Calculated properties

r²SCAN with spin–orbit coupling run on stannite Cu₂MnSnSe₄ [I-42m, #121] finished: manganese orbital moment m_orb for the [0 0.05 1] spin direction = 0.013 μB, orbital contribution to the Mn magnetic moment with spins oriented along the a axis = 0.011 μB
HSE06 run on Rb₃Li₂GaF₉ [P-3m1, #164] finished: magnitude of the largest F magnetic moment within atomic spheres = 0.34 μB
r2SCAN run on ZrPt₂Zn₃ [P6/mmm, #191] finished: V_zz(Pt) = 8.07 ×10²¹ V/m², η_Q(Pt) = 0.00
r²SCAN with spin–orbit coupling run on Ca₄TiN₄ [P-1, #2] finished: intrinsic Seebeck coefficient along the direction of highest electrical conductivity at 900 K = -813 μV/K, thermoelectric power of the undoped crystal along its second-best conducting axis at 900 K = -890 μV/K, intrinsic Seebeck coefficient along the least conductive principal axis at 900 K = -764 μV/K
r2SCAN run on NiAu2Te2 [Ibam] finished: V_zz(Au) = -9.21 ×10²¹ V/m², η_Q(Au) = 0.36
r²SCAN with HSE06 band edges run on La₂Zr₂O₇ [Fd-3m, #227], Zr-on-La antisite, under the most favorable growth conditions for the defect (remark: further charges may be stable) finished: defect formation energy at mid-gap = -0.65 eV
r²SCAN+rVV10 run on KAuPSeS₂ [C2/m, #12] finished: modulus of the gold nuclear quadrupole coupling e²Qq/h = 667 MHz, highest ν_NQR(Au) = 334 MHz
r2SCAN run on Co₂B/4H-SiC(0001) Schottky contact finished: interfacial energy = 2.13 J/m²
DD-RSH-CAM run on Ga2AlSb3 [I-4m2], Sb on Al's site finished: (2+/1+) defect level above the top of the valence band = 0.45 eV, (2+/1+) defect level below the bottom of the conduction band = 0.83 eV, (1+/0) defect level above the top of the valence band = 0.75 eV, (1+/0) defect level below the bottom of the conduction band = 0.53 eV
r2SCAN run on SrY₂Ru [P4/mmm, #123] finished: N(E_F) = 0.16 per eV per atom
r²SCAN+rVV10 run on CdSbP [C2] finished: Cd rms displacement from equilibrium along a, ⟨u_a²⟩^(1/2), at 298 K = 0.110 Å, b-axis RMS displacement of Cd at 298 K = 0.143 Å, Cd c-axis RMS displacement at 298 K = 0.140 Å, Sb rms displacement from equilibrium along a, ⟨u_a²⟩^(1/2), at 298 K = 0.101 Å, b-axis RMS displacement of Sb at 298 K = 0.106 Å, Sb c-axis RMS displacement at 298 K = 0.097 Å
r²SCAN with spin–orbit coupling run on Zr₆CrSb₂ [P-62m, #189] finished: chromium orbital moment m_orb for S ∥ c = -0.027 μB
r2SCAN run on NaLiIrF₆ [P-31c, #163] finished: absolute value of the spin moment μ_S at the Ir site (SOC included) = 0.07 μB, total spin moment (SOC included) = 0.14 μB per formula unit
r²SCAN with HSE06 band edges run on ScTiSbO6 [P-31c], Sb on Ti's site, in the growth that favours it most (remark: further charges may be stable) finished: ΔE_f(q = 0) with the Fermi energy at the VBM = 0.83 eV
HSE06 with spin–orbit coupling run on Zr₂N₂Se [P6₃/mmc, #194] finished: intrinsic conductivity per unit relaxation time (σ/τ) at T = 600 K = 8.6e-05 ×10¹⁸ per Ω m s, intrinsic conductivity per unit relaxation time (σ/τ) at T = 900 K = 0.0063 ×10¹⁸ per Ω m s
r2SCAN run on Ni2AuSi4 [R-3m], 197Au Mössbauer spectrum finished: quadrupole splitting (QS) at the Au site = -3.08 mm/s, V_zz(Au) = -29.0 ×10²¹ V/m², η_Q(Au) = 0.00